Computed values

Q: What does r²SCAN with spin–orbit coupling give for Fe₂MnV₃ (space group P4/mmm, No. 123)?
A: The MAE/V is 0.079 MJ/m³, the magnetic anisotropy energy (MAE) is 0.0065 meV per magnetic atom, the μ₀H_K is 0.71 T, the magnetic hardness parameter √(K/(μ₀M_s²)) is 1.12 and the theoretical (BH)_max is 16 kJ/m³.